DFT results

- bilayer of GaSe-type GaInS2 (S-In-Ga-S from the bottom) on HfSe2 sliding from AbC AbbA to AbC BccB stacking, site order bottom to top, uppercase = anion, coherently strained layers: r2SCAN+rVV10 (remark: not checked against measurements) lattice parameter 3.728 Å, biaxial strain Δa/a$_0$ of the HfSe$_2$ sheet -0.54 %, biaxial strain of the GaSe-type GaInS2 (S-In-Ga-S from the bottom) layer 0.51 %, magnitude of the electrostatic potential step across a lone GaSe-type GaInS2 layer on this lattice 0.381 V, Δ(V$_{vac}$,top − V$_{vac}$,bottom) -41.0 mV, 2D switchable OOP polarization (half the absolute change in dipole moment per area) 0.182 pC/m
- bilayer of PtSSe (S-Pt-Se from the bottom) on GaS sliding from AbbA BaC to AbbA CbA stacking, site order bottom to top, uppercase = anion, coherently strained layers: r2SCAN+rVV10 (remark: not checked against measurements) lattice parameter 3.591 Å, biaxial strain Δa/a$_0$ of the GaS sheet 0.40 %, in-plane strain of the PtSSe layer (S-Pt-Se from the bottom), biaxial -0.44 %, magnitude of the vacuum-level difference across a freestanding PtSSe layer on this lattice 0.737 V, Δ(V$_{vac}$,top − V$_{vac}$,bottom) -101.3 mV, 2D switchable OOP polarization (half the absolute change in dipole moment per area) 0.449 pC/m
- a bilayer of ZrSSe (Se-Zr-S from the bottom) on HfSe2 sliding from AbC AbC to AbC BcA stacking, sites lettered from the bottom, anions in capitals, strained to a common lattice: DFT-LDA (remark: not checked against measurements) lattice parameter 3.666 Å
- a bilayer of WSSe (S-W-Se from the bottom) on WSSe (Se-W-S from the bottom) sliding from AbA BcB to AbA CaC stacking, under a vertical pressure of 4 GPa, sites lettered from the bottom, anions in capitals: rev-vdW-DF2 (remark: not checked against measurements) unit-cell parameter frozen at the single-layer value 3.234 Å, Δ(V$_{vac}$,top − V$_{vac}$,bottom) 254.7 mV, 2D switchable OOP polarization (half the absolute change in dipole moment per area) 1.128 pC/m, 2D stiffness coefficient C11 of a single layer 137.3 N/m, 2D stiffness coefficient C12 of a single layer 26.4 N/m
- a CuInP2S6-type monolayer of AgLaP2S6, relaxed from a polar start, dipole pointing down: DFT (r2SCAN) (remark: not checked against measurements) lattice parameter 6.447 Å, out-of-plane distance Δz between the two surface atomic planes 3.36 Å, vertical electric polarisation P_2D (upwards taken as positive) -1.7 pC/m, electrostatic potential difference (top vacuum minus bottom vacuum) -0.192 V
- parallel bilayer of CdI2-type CaBr2 sliding from AbC AbC to AbC BcA stacking, stacking written from the bottom layer up, anion sites capitalized: r2SCAN+rVV10 unit-cell parameter frozen at the single-layer value 4.223 Å
- a parallel bilayer of GaSe-type AlS on GaS sliding from AbbA BccB to AbbA CaaC stacking, sites lettered from the bottom, anions in capitals, strained to a common lattice: rev-vdW-DF2 (remark: not checked against measurements) lattice parameter 3.583 Å, Δ(V$_{vac}$,top − V$_{vac}$,bottom) 6.0 mV, 2D switchable OOP polarization (half the absolute change in dipole moment per area) 0.027 pC/m, peak interlayer shear stress (out of AbbA CaaC stacking) 288 MPa
- bilayer of GaSe-type GaInSe2 (Se-Ga-In-Se from the bottom) on ZrSe2 sliding from AbC AccA to AbC BaaB stacking, site order bottom to top, uppercase = anion, coherently strained layers: optB86b-vdW (remark: not checked against measurements) lattice parameter 3.826 Å, Δ(V$_{vac}$,top − V$_{vac}$,bottom) -106.7 mV, 2D switchable OOP polarization (half the absolute change in dipole moment per area) 0.472 pC/m
- an antiparallel bilayer of MgCl2 on HfS2 sliding from AbC AcB to AbC BaC stacking, sites lettered from the bottom, anions in capitals, strained to a common lattice: DFT-LDA (remark: not checked against measurements) lattice parameter 3.563 Å, Δ(V$_{vac}$,top − V$_{vac}$,bottom) -35.9 mV, 2D switchable OOP polarization (half the absolute change in dipole moment per area) 0.159 pC/m, E$_b$ for sliding out of AbC AcB stacking 15.53 meV per unit cell, areal energy barrier to sliding, leaving the AbC AcB stacking configuration 1.413 meV Å⁻², E$_b$ for sliding out of AbC BaC stacking 5.13 meV per unit cell
- 6-layer WS$_2$ in AbA BcB AbA CaC BcB CaC stacking, stacking written from the bottom layer up, anion sites capitalized: optB86b-vdW (remark: not checked against measurements) unit-cell parameter frozen at the single-layer value 3.168 Å, potential step ΔV (upper minus lower vacuum) 58.0 mV, vertical electric polarisation P_2D (upwards taken as positive) 0.514 pC/m
- AP-stacked bilayer MgBr$_2$ along the sliding path from AbC AcB to AbC BaC, stacking written from the bottom layer up, anion sites capitalized: DFT-LDA (remark: not checked against measurements) unit-cell parameter frozen at the single-layer value 3.756 Å, Δ(V$_{vac}$,top − V$_{vac}$,bottom) -0.6 mV, 2D switchable OOP polarization (half the absolute change in dipole moment per area) 0.003 pC/m, energy barrier to lateral sliding of the layers 10.23 meV per unit cell, sliding energy barrier per unit area 0.838 meV Å⁻², maximum shear stress along the interlayer sliding path 198 MPa
- bilayer of WSiGeN4 (N-Ge-N-W-N-Si-N from the bottom) on MoSi2N4 sliding from AbBcBbA BcCaCcB to AbBcBbA CaAbAaC stacking, site order bottom to top, uppercase = anion, coherently strained layers: r2SCAN+rVV10 (remark: not checked against measurements) lattice parameter 2.917 Å, biaxial strain Δa/a$_0$ of the MoSi$_2$N$_4$ sheet 0.9 %, biaxial strain of the WSiGeN4 (N-Ge-N-W-N-Si-N from the bottom) layer -0.94 %, magnitude of the vacuum-level difference across a freestanding WSiGeN$_4$ layer on this lattice 0.557 V, Δ(V$_{vac}$,top − V$_{vac}$,bottom) -222.1 mV, 2D switchable OOP polarization (half the absolute change in dipole moment per area) 0.983 pC/m
- bilayer of boron phosphide on WSSe (S-W-Se from the bottom) sliding from AbA Bc to AbA Ca stacking, site order bottom to top, uppercase = anion, coherently strained layers: DFT-LDA (remark: not checked against measurements) lattice parameter 3.186 Å
- a bilayer of ZrSSe (S-Zr-Se from the bottom) on SnS2 sliding from AbC AcB to AbC BaC stacking, sites lettered from the bottom, anions in capitals, strained to a common lattice: rev-vdW-DF2 (remark: not checked against measurements) lattice parameter 3.694 Å, Δ(V$_{vac}$,top − V$_{vac}$,bottom) -54.3 mV, 2D switchable OOP polarization (half the absolute change in dipole moment per area) 0.240 pC/m
- α-In$_2$Se$_3$-structured In$_2$S$_3$ bilayer, face to face through the fourfold sides, AcBbA BcCaB → AcBbA CaAbC sliding, under +4% biaxial strain, stacking listed bottom to top, anions in uppercase: rev-vdW-DF2 (remark: not checked against measurements) strained lattice constant a (fixed at the isolated layer's value at this strain) 4.046 Å, Δ(V$_{vac}$,top − V$_{vac}$,bottom) -116.8 mV, 2D switchable OOP polarization (half the absolute change in dipole moment per area) 0.517 pC/m, maximum shear stress along the interlayer sliding path 427 MPa, 2D stiffness coefficient C11 of a single layer 58.8 N/m, 2D stiffness coefficient C12 of a single layer 21.2 N/m
- antiparallel bilayer of GaSe-type InS sliding from AbbA BaaB to AbbA CbbC stacking, stacking written from the bottom layer up, anion sites capitalized: rev-vdW-DF2 (remark: not checked against measurements) unit-cell parameter frozen at the single-layer value 3.880 Å, peak interlayer shear stress (out of AbbA CbbC stacking) 365 MPa
- HfSe$_2$-supported HfSSe layer (Se-Hf-S bottom to top) under the AbC AcB → AbC BaC sliding transition, site order bottom to top, uppercase = anion, coherently strained layers: optB86b-vdW (remark: not checked against measurements) lattice parameter 3.698 Å, Δ(V$_{vac}$,top − V$_{vac}$,bottom) -164.1 mV, 2D switchable OOP polarization (half the absolute change in dipole moment per area) 0.726 pC/m
- parallel bilayer of CaI$_2$ sliding from AbC AbC to AbC BcA stacking, stacking written from the bottom layer up, anion sites capitalized: r2SCAN+rVV10 unit-cell parameter frozen at the single-layer value 4.478 Å
- a bilayer of ZrSSe (S-Zr-Se from the bottom) on ZrSe2 sliding from AbC AbC to AbC BcA stacking, sites lettered from the bottom, anions in capitals, strained to a common lattice: DFT-LDA (remark: not checked against measurements) lattice parameter 3.682 Å
- a bilayer of α-In2Se3-type In2Te3 (fourfold side up) on α-In2Se3-type In2Te3 (fourfold side down) sliding from AbBcA BaCcB to AbBcA CbAaC stacking, sites lettered from the bottom, anions in capitals: rev-vdW-DF2 (remark: not checked against measurements; a layer's own planes slip at some shifts, so it may keep its form only by symmetry) unit-cell parameter frozen at the single-layer value 4.347 Å, Δ(V$_{vac}$,top − V$_{vac}$,bottom) -129.6 mV, 2D switchable OOP polarization (half the absolute change in dipole moment per area) 0.574 pC/m
- SnS$_2$-supported SnSSe layer (Se-Sn-S bottom to top) under the AbC AcB → AbC BaC sliding transition, site order bottom to top, uppercase = anion, coherently strained layers: optB86b-vdW (remark: not checked against measurements) lattice parameter 3.709 Å, Δ(V$_{vac}$,top − V$_{vac}$,bottom) -40.5 mV, 2D switchable OOP polarization (half the absolute change in dipole moment per area) 0.179 pC/m
- bilayer of MoSiGeN4 (N-Si-N-Mo-N-Ge-N from the bottom) on MoSiGeN4 (N-Ge-N-Mo-N-Si-N from the bottom) sliding from AbBcBbA BcCaCcB to AbBcBbA CaAbAaC stacking, stacking written from the bottom layer up, anion sites capitalized: r2SCAN+rVV10 (remark: not checked against measurements) unit-cell parameter frozen at the single-layer value 2.942 Å, magnitude of the vacuum-level difference across a freestanding MoSiGeN$_4$ layer on this lattice 0.527 V, Δ(V$_{vac}$,top − V$_{vac}$,bottom) -326.5 mV, 2D switchable OOP polarization (half the absolute change in dipole moment per area) 1.446 pC/m, E$_b$ 26.61 meV Å⁻², energy barrier to lateral sliding of the layers 14.34 meV per unit cell
- a bilayer of MoSSe (Se-Mo-S from the bottom) on MoSSe (S-Mo-Se from the bottom) sliding from AbA BcB to AbA CaC stacking, under a vertical pressure of 8 GPa, sites lettered from the bottom, anions in capitals: DFT-LDA (remark: not checked against measurements) unit-cell parameter frozen at the single-layer value 3.182 Å, Δ(V$_{vac}$,top − V$_{vac}$,bottom) 239.8 mV, 2D switchable OOP polarization (half the absolute change in dipole moment per area) 1.062 pC/m, energy barrier to lateral sliding of the layers 70.23 meV per unit cell, sliding energy barrier per unit area 8.011 meV Å⁻², maximum shear stress along the interlayer sliding path 2185 MPa
- parallel bilayer WSi$_2$N$_4$ sliding AbBcBbA BcCaCcB → AbBcBbA CaAbAaC (sites lettered from the bottom, anions in capitals), under 2 GPa of vertical compressive stress, atomic planes lettered upward, capitals mark anions: rev-vdW-DF2 (remark: not checked against measurements) unit-cell parameter frozen at the single-layer value 2.909 Å, Δ(V$_{vac}$,top − V$_{vac}$,bottom) -409.4 mV, 2D switchable OOP polarization (half the absolute change in dipole moment per area) 1.813 pC/m, maximum shear stress along the interlayer sliding path 766 MPa, 2D stiffness coefficient C11 of a single layer 558.6 N/m, 2D stiffness coefficient C12 of a single layer 156.1 N/m
- a bilayer of SnSSe (Se-Sn-S from the bottom) on PtSe2 sliding from AbC AbC to AbC BcA stacking, sites lettered from the bottom, anions in capitals, strained to a common lattice: DFT-LDA (remark: not checked against measurements) lattice parameter 3.687 Å, Δ(V$_{vac}$,top − V$_{vac}$,bottom) -132.1 mV, 2D switchable OOP polarization (half the absolute change in dipole moment per area) 0.585 pC/m, sliding energy barrier from AbC BcA stacking 33.17 meV per unit cell, sliding barrier per area (out of AbC BcA stacking) 2.818 meV/Å², energy barrier for sliding out of AbC AbC stacking 28.29 meV per unit cell
- parallel GaSe homobilayer undergoing a sliding-induced stacking transition from AbbA BccB to AbbA CaaC, under 8 GPa of vertical compressive stress, atomic planes lettered upward, capitals mark anions: DFT-LDA (remark: not checked against measurements) unit-cell parameter frozen at the single-layer value 3.706 Å, Δ(V$_{vac}$,top − V$_{vac}$,bottom) 146.5 mV, 2D switchable OOP polarization (half the absolute change in dipole moment per area) 0.649 pC/m, energy barrier to lateral sliding of the layers 87.35 meV per unit cell, sliding energy barrier per unit area 7.342 meV Å⁻², maximum shear stress along the interlayer sliding path 1716 MPa
- bilayer of MoSiGeN4 (N-Ge-N-Mo-N-Si-N from the bottom) on MoSi2N4 sliding from AbBcBbA BaAcAaB to AbBcBbA CbBaBbC stacking, site order bottom to top, uppercase = anion, coherently strained layers: rev-vdW-DF2 (remark: not checked against measurements) lattice parameter 2.928 Å, Δ(V$_{vac}$,top − V$_{vac}$,bottom) -84.2 mV, 2D switchable OOP polarization (half the absolute change in dipole moment per area) 0.373 pC/m, peak interlayer shear stress (out of AbBcBbA BaAcAaB stacking) 999 MPa